Crystal	System	Method	Remark	Result
amorphous In-Ga-Zn-O (In:Ga:Zn = 2:1:1)	O atom (bonded to 2 In, 1 Ga and 1 Zn at 1.99 to 2.15 Å), no defects, quench #1	r²SCAN with semicore states	such values missed their lab check; a learned potential made the glass	C_Q(¹⁷O) 0.51 MHz
amorphous In2O3	O atom (bonded to 3 In; 1.68 Å from the defect) at interstitial H (charge -1; as a hydroxyl; nearest metals In at 2.6 Å, In at 2.6 Å, In at 2.8 Å, In at 2.9 Å and In at 3.0 Å)	DFT (r2SCAN)	such values missed their lab check; a learned potential made the glass; it may ionize in a larger cell; metals trap two of the electrons, and in HSE06 such forms are almost never as stable as charge +1; includes a lasting rearrangement of the glass	C_Q(¹⁷O) 4.92 MHz; EFG asymmetry parameter η 0.69